[r2SCAN] Cu3Se4Si (I-42m): average atomic basin volume of copper from Bader analysis = 14.7 Å^3, average atomic basin volume of silicon from Bader analysis = 9.7 Å^3, average atomic basin volume of selenium from Bader analysis = 27.6 Å^3
[r2SCAN+U] BaF8Sr2V (P2/m): average atomic basin volume of barium from Bader analysis = 23.5 Å^3, average atomic basin volume of strontium from Bader analysis = 16.6 Å^3, average atomic basin volume of vanadium from Bader analysis = 11.4 Å^3, average atomic basin volume of fluorine from Bader analysis = 15.2 Å^3
[r2SCAN] F7Li3Mg2 (Cmc21): average atomic basin volume of lithium from Bader analysis = 3.1 Å^3, average atomic basin volume of magnesium from Bader analysis = 4.4 Å^3, average atomic basin volume of fluorine from Bader analysis = 14.1 Å^3
[r2SCAN] FeIr3 (Imm2): average atomic basin volume of iron from Bader analysis = 9.5 Å^3, average atomic basin volume of iridium from Bader analysis = 15.3 Å^3
[r2SCAN] Co6Fe5Rh (Cmmm): average atomic basin volume of iron from Bader analysis = 10.9 Å^3, average atomic basin volume of cobalt from Bader analysis = 11.6 Å^3, average atomic basin volume of rhodium from Bader analysis = 15.6 Å^3
[r2SCAN] CrK2O7S (P21/c): average atomic basin volume of potassium from Bader analysis = 19.6 Å^3, average atomic basin volume of chromium from Bader analysis = 7.3 Å^3, average atomic basin volume of sulfur from Bader analysis = 3.8 Å^3, average atomic basin volume of oxygen from Bader analysis = 17.6 Å^3
[r2SCAN+rVV10] CdSe4SiTl2 (I-42m): average atomic basin volume of thallium from Bader analysis = 27.6 Å^3, average atomic basin volume of cadmium from Bader analysis = 20.4 Å^3, average atomic basin volume of silicon from Bader analysis = 8.6 Å^3, average atomic basin volume of selenium from Bader analysis = 32.2 Å^3
[r2SCAN] Hf3Co6Ga2 (Im-3m): average atomic basin volume of hafnium from Bader analysis = 15.9 Å^3, average atomic basin volume of cobalt from Bader analysis = 12.8 Å^3, average atomic basin volume of gallium from Bader analysis = 14.9 Å^3